{"compound": "amorphous SiO2 with 4.1 OH per nm²", "system": "reaction RuCpEt(CO)2 → Ru(C5H5)Et(CO)* + CO (RuCpEt(CO)2 = dicarbonyl(cyclopentadienyl)(ethyl)ruthenium) at a full inhibitor layer of acetic acid (bound by AcOH + OH* → C2H3O2* + H2O; 3.4 per nm²), less one molecule per cell,, 1.45 nm² cell, gas at 10 Pa", "method": "transition-state theory on r2SCAN+rVV10", "remark": "not checked against measurements; an unconfirmed saddle; one patch of a glass that a learned potential made; the slab has a lower form; with estimated vibrations", "log10 of the prefactor of the reaction from the adsorbed state in s⁻¹ (250 °C)": 13.1, "log10 of the rate constant of the reaction from the adsorbed state in s⁻¹ (250 °C)": -9.1}
{"compound": "amorphous MoO3 with 4.1 OH per nm² (a model of molybdenum's native oxide), carrying the product of Ru(dmbd)(CO)3 → Ru(dmbd)(CO)2* + CO", "system": "reaction Ru(dmbd)(CO)2* + H2 → RuH(CO)2(dmbd·H)*, surface cell area 1.46 nm², p = 10 Pa", "method": "transition-state theory on r2SCAN+rVV10", "remark": "not checked against measurements; from a constrained structure, not a true saddle; its electronic state is in doubt; one patch of a glass that a learned potential made; the precursor's own reaction is doubtful; with estimated vibrations", "log10 of the prefactor of the reaction from the adsorbed state in s⁻¹ (250 °C)": 14.0, "log10 of the rate constant of the reaction from the adsorbed state in s⁻¹ (250 °C)": 6.4}